Q: What does r²SCAN with HSE06 band edges give for Mo2C on BeTe(110) (remark: this method failed a lab check: a barrier's change between two contacts on one III–V crystal; this method failed a lab check: a barrier's change between two nitrides or other such compounds on Si or Ge)?
A: The n-type Schottky barrier height is 1.50 eV and the p-type Schottky barrier height is 0.904 eV.

Q: What does r2SCAN meta-GGA give for Ta2Nb10SnC4P7 (P-6m2, #187)?
A: The shear elastic modulus is 112 GPa and the modulus of elasticity in tension is 284 GPa.

Q: What does an optimally tuned hybrid (PBE-based) give for Li7CuTe2O10 (P-1, #2)?
A: The optimally tuned short-range exact-exchange fraction is 29.7 % and the position variance ⟨r²⟩ − ⟨r⟩² of the tuning Wannier function is 2.68 Å².

Task: estimate the r2SCAN meta-GGA result for Mo on ZnS(110).
Answer: interfacial energy 1.21 J/m2

Q: What does r²SCAN with HSE06 band edges give for the interface between Lu and GaP (110) (remark: this method failed a lab check: a barrier's change between two contacts on one III–V crystal; this method failed a lab check: a barrier's change between two nitrides or other such compounds on Si or Ge)?
A: The n-type Schottky barrier height is 1.06 eV and the p-type Schottky barrier height is 1.17 eV.

Task: estimate the r²SCAN+rVV10 result for C (110) (Fd-3m) covered by BaF2 (110) (Fm-3m), coincidence cell 3.
Answer: shortest interatomic distance across the interface 3.11 Å

Task: estimate the r²SCAN+rVV10 result for BN (0001) (P6_3/mmc) covered by TiW (111) (Fd-3m) [bcc (111)] (remark: this method failed a lab check: work of separation).
Answer: ideal work of separation 0.566 J/m2

Q: What does r²SCAN+rVV10 with HSE06 band edges give for a Li (110) (Im-3m)/AlN (11-20) (P6_3mc) stack, coincidence cell 2 (remark: this method failed a lab check: a barrier's change between two metals on one substrate)?
A: The n-type Schottky barrier height is 2.40 eV and the p-type Schottky barrier height is 3.24 eV.

Q: What does r²SCAN+rVV10 give for GeO2 (10-10) (P3_121) covered by CaMg2Bi2 (10-11) (P-3m1)?
A: The shortest interatomic distance across the interface is 1.93 Å.

Q: What does r²SCAN+rVV10 give for TiN (001)/lithium niobate-type LiNbO3 (11−20)?
A: The interlayer distance at the interface is 1.92 Å.

Q: What does r²SCAN+rVV10 with HSE06 band edges give for Ca3BiN (100) (Pm-3m) on a CsPbF3 (100) (Pm-3m) substrate, coincidence cell 2?
A: The valence band offset of the film with respect to the substrate is 3.03 eV and the conduction band offset of the film with respect to the substrate is 0.976 eV.

Task: estimate the r²SCAN+rVV10 result for F-43m ZnSe(100) on R-3m NaN3(01-12).
Answer: ideal work of separation 0.391 J/m2, shortest interatomic distance across the interface 2.18 Å and interface dipole 1.31 eV

Task: estimate the r²SCAN+rVV10 result for BeSe (110) (F-43m) covered by Ti3Se4 (10-10) (P6_3/m).
Answer: shortest interatomic distance across the interface 2.21 Å and interface dipole -0.391 eV

Q: What does r2SCAN meta-GGA give for the interface between NiSi and AlSb (110)?
A: The interfacial energy is 0.926 J/m2.

Task: estimate the r²SCAN+rVV10 result for Cu (111) (Fm-3m) covered by Nb (110) (Im-3m).
Answer: ideal work of separation 3.83 J/m2, shortest interatomic distance across the interface 2.54 Å and contact potential across the interface -0.240 eV

Q: What does r²SCAN+rVV10 with HSE06 band edges give for HfS2 monolayer in contact with NbS2 (remark: this method failed a lab check: a barrier's change between two contacts, against spectra)?
A: The n-type Schottky barrier height is 1.28 eV and the p-type Schottky barrier height is 0.769 eV.